Calculated properties

triclinic Ce9O20Y (P-1) by r2SCAN → Y-site V_zz 0.19 ×10²¹ V/m², electric field gradient asymmetry η at the yttrium nucleus 0.66
tetragonal BaO5Pr2Pt (P4/mbm) by r2SCAN → average volume per atom 15.5 Å3/atom
cubic AlBaCu (P2_13) by r2SCAN → formation enthalpy -0.21 eV per atom
monoclinic CaRb2Se4Sn2 (C2/m) by r2SCAN+rVV10 → Ca quadrupolar coupling constant C_Q (absolute value) 0.554 MHz, highest pure quadrupole resonance frequency of calcium 0.107 MHz, Sn-site V_zz -12.2 ×10²¹ V/m², electric field gradient asymmetry η at the tin nucleus 0.13
hexagonal MgNi (P6_3/mmc) by r2SCAN → ε′(633 nm) -9.8, imaginary part of the dielectric function at 633 nm 15
monoclinic Ag2ClSe (P2_1/c) by r2SCAN → c-axis hole effective mass 0.54 mₑ, effective mass of holes in the b direction 0.89 mₑ, m_h* normal to the bc plane 44 mₑ
tetragonal AgAs2La2MnO2 (P-4m2) by r2SCAN → manganese site moment 4.02 Bohr magnetons, arsenic site moment -0.11 Bohr magnetons
HfV4Mo (F-43m) by r2SCAN → Fermi-level DOS projected onto Hf 5d orbitals (per eV per Hf atom) 1.08, Fermi-level DOS projected onto V 3d orbitals (per eV per V atom) 1.55, Fermi-level DOS projected onto Mo 4d orbitals (per eV per Mo atom) 0.88
monoclinic O23Pb8Ti8 (Pm) by r2SCAN+U → C46 -21.1 GPa
triclinic C20H20Cu5N6O14 (P-1) by r2SCAN+rVV10 → N_v at 300 K 1.4e+21 per cm³, spacing between the uppermost valence band and the next one of like spin 0.06 eV, ΔE to VB top of opposite spin 0.08 eV
tetragonal Bi3Ca5O (I4/mcm) by r2SCAN+rVV10 → absorption cross section per particle volume (C_abs/V) for a small sphere immersed in water, 400 to 700 nm 7.3 μm²/μm³, absorption cross section per particle volume (C_abs/V) for a small sphere immersed in water, 700 to 1350 nm 3.4 μm²/μm³
trigonal Cu2LaMgZn2 (P-3m1) by r2SCAN → Drude plasma energy ħΩ_p 4.46 eV, v_F,rms 4.62 ×10⁵ m/s, bulk resistivity × electron mean free path 14.0 ×10⁻¹⁶ Ω m², ħω_p,min 2.88 eV, maximum plasma frequency 5.07 eV, best-axis ρλ 11.7 ×10⁻¹⁶ Ω m²